DFT results

When AcCoCsF6 in No. 74 is calculated with r²SCAN+U, the ΔHf is -3.43 eV atom⁻¹.